Within ωB97M-V//ωB97X-D3(BJ), gaseous SnMe3(OAc) (name: (acetato)trimethyltin) (remark: the ion is at best metastable) is found to have a Sn 5p character of the added electron's orbital after structural rearrangement of the anion of 42 %, a Sn 5s character of the added electron's orbital after structural rearrangement of the anion of 21 %, a C 2p character of the added electron's orbital after structural rearrangement of the anion of 15 %, an O 2p character of the added electron's orbital after structural rearrangement of the anion of 10 %, a H 1s character of the added electron's orbital after structural rearrangement of the anion of 5 % and a square root of the mean-square radius of the rearranged anion's excess-electron orbital of 2.2 Å.